Computed values

Q: What does DFT (PBEsol) give for Ge diffusion along the coincidence interface of Ir(111) with Ti-terminated TiN(111) (matched at 16:13 surface cells, rotated by 13.9°, TiN strained by 0.8% and 0.8%) (remark: the same calculation in r2SCAN missed its lab check; an idealized interface)?
A: The relative energy of substitutional Ge, referenced to the most stable Ge state there is 0.00 eV.